Computed values

When LiZrIrSn intermetallic [F-43m, cubic] is calculated with MS2, the E_f is -0.83 eV/atom.

When rock-salt tantalum carbide [Fm-3m, cubic] (+4.5% strain along the [110] axis, no transverse cell relaxation) is calculated with HSE06, the calculated E_g is 0.00 eV.

We ran rVV10 on AsFCl2 [Cm, monoclinic] (at a pressure of 3 GPa) and found that its wavenumber of the lowest-lying optical phonon at the Brillouin zone centre (negative if imaginary) is 87.24 cm^-1.

When MgLa2SiO6 [I4/m, tetragonal] is calculated with r2SCAN, the E_f is -3.50 eV/atom.

When Co4SiGe [Imma] (on the lattice of Pd4SiGe) is calculated with MACE-MPA-0 (machine-learned potential), the wavenumber of the lowest-lying optical phonon at the Brillouin zone centre (negative if imaginary) is -51.38 cm^-1.

When InGa3AsBi3 [R3m, rhombohedral] (at the lattice parameters of InGa3AsSb3) is calculated with HSE06, the calculated E_g is 0.00 eV.

We ran PET-OMAD-S (machine-learned potential) on In5GaAs2Sb4 [C2, monoclinic] (under biaxial strain of +1.5% in the (001) plane) and found that its volume is 31.8 Å³ per atom.

When ordered Zn0.625Hg0.375S [P3m1, trigonal] is calculated with PET-OMat-S (machine-learned potential), the stiffness matrix element C44 is 21.91 GPa, the Poisson's ratio (Voigt–Reuss–Hill average) is 0.319, the speed of sound (longitudinal, polycrystalline) is 4.098 km s⁻¹, the S-wave velocity of the polycrystalline material is 2.114 km s⁻¹ and the Debye temperature derived from elastic moduli is 249.2 K.

When Pd3Ni3Ge2Si [P-62m] is calculated with LDA (remark: doubtful: it includes the strain energy of another functional's geometry), the E_f is -0.56 eV/atom.

We ran vdW-DF2 on PbSiO4 [Cmmm, orthorhombic] (remark: doubtful: it includes the strain energy of another functional's geometry) and found that its E_f is -1.43 eV/atom.

We ran rVV10 on Bi2S2Te [C2/m, monoclinic] (-0.75% uniaxial deformation along [100]) (remark: doubtful: it relaxed to a cell whose proportions differ from the given one's by over 8%) and found that its volume is 29.7 Å³ per atom.

We ran PBEsol on V5Al intermetallic [Cmmm, orthorhombic] and found that its wavenumber of the lowest-lying optical phonon at the Brillouin zone centre (negative if imaginary) is 146.1 cm^-1.

When In7Sn2 [P-31m] (+1.6% biaxial strain in the (11-20) plane, other dimensions held) is calculated with PBEsol (remark: doubtful), the DOS within ~0.2 eV of E_F is 0.456 states/eV per atom.

We ran OFR2 on TaFe4Pd intermetallic [F-43m, cubic] and found that its net spin moment is 1.21 Bohr magnetons per atom.

We ran PBEsol on Sr2CdO3 (strontium cadmium oxide) [Imm2, orthorhombic] ((001)-plane biaxial strain: +2.4%, cell clamped out of plane) (remark: doubtful: the cells may differ in a second way, such as a distortion that only some of them made, so their differences needn't come from the stated change) and found that its wavenumber of the lowest-lying optical phonon at the Brillouin zone centre (negative if imaginary) is 68.26 cm^-1.

When NiInSn intermetallic [Ima2, orthorhombic] is calculated with PBEsol (remark: doubtful: the cell and its end members may not have kept one structure), the NiIn2–NiSn2 mixing energy (I4/mcm endmembers as reference) is -22.31 meV/atom.